o-HfO₂ (space group Pca2₁, orthorhombic), nearest-neighbor Hᵢ–Sr_Hf pair, charge 0, spin 1/2, about C1 symmetry, nucleus: Hf with 7 O at 2.01 to 2.32 Å, 2.09 Å from the atom with the most spin by PBEsol on HSE06 geometries (remark: this charge is never the stable one; the electron may be partly the host's own; the isotropic part lacks core polarization) => isotropic component of the ¹⁷⁷Hf hyperfine tensor -17.6 MHz, ¹⁷⁷Hf dipolar HFC A_dip (A∥ = A_iso + 2A_dip) -0.74 MHz
GaN (gallium nitride), Li_Ga center, neutral charge state, spin moment 2 μ_B, defect density 1×10²⁰ cm⁻³ by PBEsol (partly with r2SCAN force constants) + T-matrix and Boltzmann transport (remark: the same calculation in r2SCAN missed its lab check; leaves out scattering by the defect's spin or reorientation; the change in the bonds probably reaches beyond the atoms calculated; from a small supercell, whose images affect the defect strongly; sensitive to a small gap between the defect's levels) => average inverse relaxation time for phonon-defect scattering at 1 THz (force-constant change ΔK only) 0.32 ns⁻¹, average inverse relaxation time for phonon-defect scattering at 1.5 THz (force-constant change ΔK only) 1.7 ns⁻¹, average inverse relaxation time for phonon-defect scattering at 2 THz (force-constant change ΔK only) 6.2 ns⁻¹, average inverse relaxation time for phonon-defect scattering at 3 THz (force-constant change ΔK only) 120 ns⁻¹, average inverse relaxation time for phonon-defect scattering at 4 THz (force-constant change ΔK only) 91 ns⁻¹, average inverse relaxation time for phonon-defect scattering at 6 THz (force-constant change ΔK only) 83 ns⁻¹
C dangling bond (backed by three Si) with added H near the interface of nitrided SiO2 on 4H-SiC(11-20), Δz = 0.8 Å into 4H-SiC from interface 1 by HSE06 hybrid DFT (remark: one site in one model; a lower structure may be missing; this method missed its lab check) => H trapping energy relative to the H interstitial 6.8 Å into 4H-SiC (positive = bound), E_F = E_V of 4H-SiC 2.85 eV, H binding energy, interstitial reference 6.8 Å into the 4H-SiC (positive = bound), E_F at the 4H-SiC midgap 4.42 eV, H binding energy, interstitial reference 6.8 Å into the 4H-SiC (positive = bound), n-type limit with E_F at the 4H-SiC CBM 1.80 eV
amorphous InZnO_x (In/Zn = 1/2), O atom (bonded to 2 In and 1 Zn; 3.31 Å from the defect) at an O vacancy with one H 4.2 Å away (charge -1; as H on metal; the missing O was bonded to 2 In and 2 Zn; the metals nearest to the vacant site are In at 1.6 Å, Zn at 2.0 Å, Zn at 2.5 Å, In at 3.1 Å and Zn at 3.3 Å) by LAK on r2SCAN geometries (remark: such values missed their lab check; a learned potential made the glass; it may ionize in a larger cell; metals trap two of the electrons, and in HSE06 such forms are almost never as stable as charge +1) => ¹⁷O C_Q -3.84 MHz
reaction HfH(cyclo[CCHCHCHCH])Cp(NH)* → HfH(cyclo[CCHCHCHCH])(NH)* + (Cp)* on Hf/N-terminated HfN(100) by optB88-vdW//rev-vdW-DF2 (remark: this method puts whole depositions too far uphill) => Δ_rE for separately adsorbed species 0.10 eV
zinc-blende ZnS(110) with one H₂S per top Zn, two thirds intact and one third split into SH and H, etch step *Zn + *SH + HCl(g) → *Zn-Cl + H2S(g) (HCl turning SH into H2S), surface unit cell of 1.22 nm² by RPBE//r2SCAN+rVV10 (remark: not checked against measurements; includes a rearrangement after desorption; the product is barely a minimum; the reference surface relaxed to a lower form) => product desorption energy -0.99 eV
a-InGaZnO₄ (low density, 4.75 g/cc), O atom (bonded to 1 Ga and 2 Zn; 2.67 Å from the defect) at an O vacancy holding two H (charge 0; as two H on metals; the missing O was bonded to 1 In and 3 Zn; nearest metals Zn at 1.8 Å, In at 1.9 Å, Zn at 2.0 Å, Zn at 3.2 Å and Zn at 3.2 Å) by r2SCAN meta-GGA (remark: such values missed their lab check; a learned potential made the glass; includes a lasting rearrangement of the glass) => ¹⁷O C_Q 5.35 MHz, electric-field-gradient (EFG) asymmetry η 0.42
isolated Pt atom adsorbed at the B-type ledge of Co(0001) (triangular microfacet geometry) by RPBE (remark: the adatom is metastable, as it's lower once it enters or rearranges the surface) => nearest-neighbor Co distance at the step foot 2.54 Å, Bader partial charge at the base of the step -0.59 e, Hirshfeld spin moment, absolute value, at the step's foot 0.53 μ_B